Formula; Space group; Case; Theory; Calculated E_gap [eV]
ZrS2Br2; C2/m; sheet, 3 layers; HSE06+D3; 2.4
tetragonal Co3 Fe4; I4/mmm; (100) face, 4.2 Å film; HSE06; 0.0
monoclinic In1 P1 S2 Se2; C2; (100) face, 14.7 Å film; HSE06; 2.5
monoclinic Br6 Sn1 Zr1; C2/m; -; GW (G0W0@r2SCAN); 3.2
hexagonal Co3 Ge2 Si1; P6/mmm; -; PBEsol; 0.0
TaNb3N5; Cm; -; PBEsol; 0.0
La3CSb; P63/mmc; (10-10) surface, 18.1 Å film; HISS; 0.0
SrCaCuN; Cmcm; -; vdW-DF3-opt1; 0.0
trigonal Hf1 Mg1 N2; P3m1; -; AK13; 3.1
rhombohedral Mg1 Sn4 Te5; R-3m; (11-20) face, 6.6 Å film; HSE03; 0.2
monoclinic C1 Si3 Sn2; Cm; (010) face, 5.8 Å film; MS1; 0.0
trigonal N2 O1 Ti6; P-31m; -; WC; 0.0